DFT results

| compound | space group | method | result |
|---|---|---|---|
| ordered Sr$_{0.5}$Ca$_{0.5}$YTe$_{2}$ | P2/m | r2SCAN+rVV10 | electrons per atom (filled shells, Y 4d) 2.2; electrons per atom (filled shells, Te 5s) 1.7; band centre from the Fermi level (filled shells, Te 5s) -12.61 eV; electrons per atom (filled shells, Te 5p) 4.9; band centre from the Fermi level (filled shells, Te 5p) -4.24 eV |
| Y3Ru2Al9 | Immm | r2SCAN | electrons per atom (filled shells, Y 4d) 2.2; band centre from the Fermi level (filled shells, Y 4d) -2.18 eV; electrons per atom (filled shells, Ru 4d) 7.6; band centre from the Fermi level (filled shells, Ru 4d) -2.25 eV; electrons per atom (filled shells, Al 3p) 2.2; band centre from the Fermi level (filled shells, Al 3p) -3.07 eV |
| RbMnSe2 | I-4m2 | r2SCAN+rVV10 | electrons per atom (filled shells, Rb 4p) 6.0; band centre from the Fermi level (filled shells, Rb 4p) -10.89 eV; electrons per atom (filled shells, Mn 3d) 5.3; band centre from the Fermi level (filled shells, Mn 3d) -3.04 eV; electrons per atom (filled shells, Se 4p) 4.9; band centre from the Fermi level (filled shells, Se 4p) -2.17 eV |
| Y$_2$NiIrB$_2$N$_2$ | P$\bar{4}$m2, tetragonal | r2SCAN | electrons per atom (filled shells, Y 4d) 1.6; band centre from the Fermi level (filled shells, Y 4d) -4.15 eV; electrons per atom (filled shells, Ni 3d) 8.8; band centre from the Fermi level (filled shells, Ni 3d) -2.64 eV; electrons per atom (filled shells, Ir 5d) 7.9; band centre from the Fermi level (filled shells, Ir 5d) -4.14 eV |
| MnAlGe | Cm, monoclinic | r2SCAN | electrons per atom (filled shells, Mn 3d) 5.9; band centre from the Fermi level (filled shells, Mn 3d) -2.51 eV; electrons per atom (filled shells, Al 3p) 2.2; band centre from the Fermi level (filled shells, Al 3p) -4.84 eV; electrons per atom (filled shells, Ge 4s) 1.4; band centre from the Fermi level (filled shells, Ge 4s) -8.90 eV |
| La$_2$GdSbO$_7$ | Imma, orthorhombic | r2SCAN | electrons per atom (filled shells, O 2p) 4.9; band centre from the valence band top (filled shells, O 2p) -1.97 eV |
| Sc$_6$NiGe$_2$ | P$\bar{6}$2m, hexagonal | r2SCAN | electrons per atom (filled shells, Ge 4p) 3.5; band centre from the Fermi level (filled shells, Ge 4p) -2.27 eV |
| Ca$_5$YSe$_6$ | C2/m, monoclinic | r2SCAN+rVV10 | electrons per atom (filled shells, Y 4d) 2.0; electrons per atom (filled shells, Se 4p) 5.3; band centre from the Fermi level (filled shells, Se 4p) -4.52 eV |
| Sc$_2$Co$_2$In | Cmmm, orthorhombic | r2SCAN | electrons per atom (filled shells, Sc 3d) 1.9; band centre from the Fermi level (filled shells, Sc 3d) -1.89 eV; electrons per atom (filled shells, Co 3d) 7.9; band centre from the Fermi level (filled shells, Co 3d) -2.09 eV; electrons per atom (filled shells, In 5s) 1.3; band centre from the Fermi level (filled shells, In 5s) -5.74 eV |
| (N$_2$H$_6$)Cl$_2$ | Pa$\bar{3}$, cubic | r2SCAN+rVV10 | electrons per atom (filled shells, N 2p) 3.7; band centre from the valence band top (filled shells, N 2p) -7.64 eV; electrons per atom (filled shells, H 1s) 0.4; band centre from the valence band top (filled shells, H 1s) -7.15 eV; electrons per atom (filled shells, Cl 3p) 5.7; band centre from the valence band top (filled shells, Cl 3p) -0.65 eV |
| Sc$_4$CO$_2$N | I4/mmm, tetragonal | r2SCAN | electrons per atom (filled shells, N 2p) 4.3; band centre from the Fermi level (filled shells, N 2p) -4.05 eV |
| KTl2PuF6 | P-1 | r2SCAN+U | electrons per atom (filled shells, K 3p) 6.0; band centre from the valence band top (filled shells, K 3p) -13.44 eV; electrons per atom (filled shells, Tl 6s) 1.8; band centre from the valence band top (filled shells, Tl 6s) -5.14 eV; electrons per atom (filled shells, Tl 6p) 0.4; band centre from the valence band top (filled shells, Tl 6p) -5.51 eV |